[r²SCAN] Sb2O3 (Pccn), (110) surface, ending in Sb over O: perpendicular relaxation of the outermost antimony atoms away from the slab's central plane = -0.07 angstrom
[r²SCAN] orthorhombic NbPt (Pmma), (001) surface plane, outermost layer Pt, subsurface Nb: perpendicular relaxation of the outermost platinum atoms away from the slab's central plane = -0.17 angstrom
[r²SCAN+rVV10] monoclinic C13H14Cl2N2Pb (P21/m), (011) surface plane, outermost layer Cl, subsurface PbH, H, C, CH, H, NCl, C2N and CH: perpendicular relaxation of the outermost chlorine atoms away from the slab's central plane = -0.45 angstrom
[r²SCAN] calcio-olivine (Ca2SiO4), (100) surface plane, outermost layer Ca, subsurface 2 O: perpendicular relaxation of the outermost calcium atoms away from the slab's central plane = -0.34 angstrom
[r²SCAN] hexagonal YNb6Sn6 (P6/mmm), (0001) surface plane, outermost layer a half-occupied layer of Sn, subsurface Sn: perpendicular relaxation of the outermost tin atoms away from the slab's central plane = 0.09 angstrom
[r²SCAN+rVV10] Y2C (P-3m1), (0001) surface, ending in Y over C: perpendicular relaxation of the outermost yttrium atoms away from the slab's central plane = -0.09 angstrom
[r²SCAN] orthorhombic Sr2Sn (Pnma), (100) surface plane, outermost layer Sr, subsurface Sr: perpendicular relaxation of the outermost strontium atoms away from the slab's central plane = -0.54 angstrom
[r²SCAN] tetragonal TaNb4 (I4/m), (110) surface plane, outermost layer Nb, subsurface Nb and Ta: perpendicular relaxation of the outermost niobium atoms away from the slab's central plane = -0.21 angstrom
[r²SCAN+U] Mg2NiO3 (C2/m), (111) surface, ending in MgNiO2 over Mg2O2: perpendicular relaxation of the outermost magnesium atoms away from the slab's central plane = -0.08 angstrom, perpendicular relaxation of the outermost oxygen atoms away from the slab's central plane = -0.01 angstrom, perpendicular relaxation of the outermost nickel atoms away from the slab's central plane = -0.09 angstrom
[r²SCAN+U] rhombohedral CaCo(CO3)2 (R-3), (01-12) surface plane, outermost layer a half-occupied layer of O, subsurface C, O, a half-occupied layer of O and CaCo: perpendicular relaxation of the outermost oxygen atoms away from the slab's central plane = -1.69 angstrom
[r²SCAN] tetragonal Ta9VO25 (I-4), (100) surface plane, outermost layer a half-occupied layer of O, subsurface TaO2: perpendicular relaxation of the outermost oxygen atoms away from the slab's central plane = -0.10 angstrom
[r²SCAN] orthorhombic Mg3HgS4 (Pmn21), (010) surface plane, outermost layer MgHgS2, subsurface Mg2S2: perpendicular relaxation of the outermost sulfur atoms away from the slab's central plane = 0.13 angstrom, perpendicular relaxation of the outermost magnesium atoms away from the slab's central plane = -0.47 angstrom, perpendicular relaxation of the outermost mercury atoms away from the slab's central plane = -0.58 angstrom